- 3C-SiC (F-43m), Ru on Si's site, 3C polytype, charge +1, spin 1/2, about D2d symmetry, nucleus: C with 3 Si at 1.90 to 1.92 Å and 1 Ru at 1.96 Å, 1.96 Å from the atom with the most spin, mean of 4 alike: DD-PBE0 on HSE06 geometries ¹³C Fermi contact term a -9.75 MHz, dipolar part of the ¹³C hyperfine interaction, (A∥ − A$_{iso}$)/2 4.03 MHz, spin-up minus spin-down electron count in the atom's Voronoi cell 0.025 electrons
- C (Fd-3m, No. 227), beryllium-vacancy complex, charge -2, spin 1, about C3v symmetry, nucleus: C with 3 C at 1.51 to 1.52 Å, with the most spin, mean of 3 alike: DD-PBE0 on HSE06 geometries ¹³C Fermi contact term a 124 MHz, dipolar part of the ¹³C hyperfine interaction, (A∥ − A$_{iso}$)/2 25.5 MHz, spin-up minus spin-down electron count in the atom's Voronoi cell 0.474 electrons